r²SCAN+rVV10 predicts that a surface Mg atom (bonded to 5 O, and to N of the adsorbate; 0.3 Å above the adsorbate-free surface's top heavy atom) beside the adsorbed product of the step SiMe3(NMe2) → SiMe3* + NMe2* on bare, unpassivated (100) MgO (areal coverage of 0.71 per square nanometer) (remark: the product may have lower forms) has a shortest Mg-O bond distance of 2.04 Å, a largest bond length d(Mg–O) of 2.38 Å and a Mg–N bond length to the adsorbate of 2.08 Å.